Crystal, Space group, Case, Theory, Remark, Electron affinity [eV]
WMoS3Te, Pm, "sheet, 2 layers", DFT (LDA), -, 4.84
orthorhombic ScIn3GaN5(100) surface, No. 44, 5.2 Å film, DFT-r2SCAN, "doubtful: the cells may differ in a second way, such as a distortion that only some of them made, so their differences needn't come from the stated change", 4.38